{"compound": "SSeV", "system": "2D form", "method": "GGA-PBE", "density of states within about 0.2 eV of the Fermi level [states/eV per atom]": 0.580, "spin polarisation near the Fermi level [%]": -5.17, "largest spin moment on one atom [μB]": 0.473}